First-principles data

hexagonal AlNbCo$_2$(11-23) surface (P6$_3$/mmc, #194) by DFT (r2SCAN) => surface energy 2.73 J/m2
Mg2SnSiP4 (Pc), (010) surface by r2SCAN+rVV10 => surface energy 0.87 J/m2
orthorhombic RuPtP$_8$F$_{24}$(211) surface (Amm2, #38) by r2SCAN+rVV10 (remark: perhaps lowered by a distortion) => surface energy 0.10 J/m2
beryllium cadmium tin phosphide BeCdSn2P4 (I-4), (121) surface by DFT (r2SCAN) => surface energy 0.78 J/m2
rhombohedral Pt$_7$YO$_{15}$F(02-21) surface (R3, #146) by DFT (r2SCAN) => surface energy 1.32 J/m2
monoclinic SnGa$_2$Mg$_3$O$_8$(001) surface (P2/m, #10) by DFT (r2SCAN) => surface energy 0.43 J/m2
FePd12Pt3 (Im-3m), (100) surface by DFT (r2SCAN) => surface energy 1.84 J/m2
rhombohedral Pt$_3$Ti$_2$B$_6$(0001) surface (R-3m, #166) by DFT (r2SCAN) => surface energy 1.64 J/m2
orthorhombic Zn$_3$Na$_4$S$_5$(010) surface (Pnma, #62) by DFT (r2SCAN) => surface energy 0.56 J/m2
triclinic InCd$_5$Mn(111) surface (P1, #1) by DFT (r2SCAN) => surface energy 0.47 J/m2
hexagonal TiTe$_2$(0001) surface (P6$_3$mc, #186) by r2SCAN+rVV10 => surface energy 0.18 J/m2
PbCl2-type SnCl$_2$(015) surface by r2SCAN+rVV10 => surface energy 0.23 J/m2
tetragonal Cd$_3$Mg$_4$Se$_2$S$_5$(001) surface (I-4m2, #119) by DFT (r2SCAN) => surface energy 0.51 J/m2
trigonal TiSi$_{15}$C$_{16}$(0001) surface (P3m1, #156) by DFT (r2SCAN) (remark: may be polar) => surface energy 3.75 J/m2
rhombohedral In$_2$Ge$_2$TeSe(10-11) surface (R3m, #160) by r2SCAN+rVV10 => surface energy 0.62 J/m2
Ta4PtZn2 (P6/mmm), (30-31) surface by DFT (r2SCAN) => surface energy 2.42 J/m2
tetragonal Ga$_3$CuAs$_2$Te$_2$(001) surface (P-4m2, #115) by r2SCAN+rVV10 => surface energy 0.56 J/m2
orthorhombic TaScGe(001) surface (Pnma, #62) by DFT (r2SCAN) => surface energy 1.88 J/m2
cubic Co$_7$Ti$_4$Si$_4$(211) surface (P-43m, #215) by DFT (r2SCAN) => surface energy 2.67 J/m2
monoclinic W$_6$OsTiBa$_{16}$O$_{40}$(201) surface (Cm, #8) by DFT (r2SCAN) (remark: may be polar) => surface energy 0.56 J/m2
tetragonal PtIr$_2$Zr(110) surface (P4/mmm, #123) by DFT (r2SCAN) => surface energy 2.78 J/m2
hexagonal AlRe$_3$TaSc(10-13) surface (P6$_3$mc, #186) by DFT (r2SCAN) => surface energy 2.73 J/m2
Cu15TaNb4S20 (R3m), (0001) surface by DFT (r2SCAN) (remark: may be polar) => surface energy 0.68 J/m2
Ni2IrPt (P4/mmm), (001) surface by DFT (r2SCAN) => surface energy 2.28 J/m2